Calculated properties

compound & method & remark & result \\
\hline
Hf(NH)Br* → Hf(NH)* + Br* on Hf/N-terminated HfN(100) & harmonic transition-state theory on rev-vdW-DF2 & this method missed its lab check on barriers; the program warned about an electronic state & log10(k1/s⁻¹), forward step, T = 200 °C 3.7; log10(k1/s⁻¹), forward step, T = 300 °C 5.3; log10(k1/s⁻¹), forward step, T = 400 °C 6.4; log₁₀(k_−1/s⁻¹), reverse step, per site with θ = 1 for each reacting adsorbate, T = 300 °C 11.6 \\
ring ligand detachment from adsorbed Co(cyclo[CCHCHCHCH]) to form Co* and cyclo[CCHCHCHCH]* on the mixed Al–Co termination of CoAl(110) & harmonic transition-state theory on rev-vdW-DF2 & this method missed its lab check on barriers; the saddle has no imaginary mode on a rigid slab & log10(k1/s⁻¹), forward step, T = 200 °C 5.4; log10(k1/s⁻¹), forward step, T = 300 °C 6.8; log10(k1/s⁻¹), forward step, T = 400 °C 7.7 \\